| formula | symmetry | theory | shear elastic modulus [GPa] | modulus of elasticity [GPa] | ν | volumetric mass density [g/cm³] | bulk modulus −V(∂P/∂V) [GPa] | universal anisotropy |
|---|---|---|---|---|---|---|---|---|
| Ca3CuZn3 | C2/m | r²SCAN | 16.3 | 43.4 | 0.33 | 3.88 | 42.1 | 0.72 |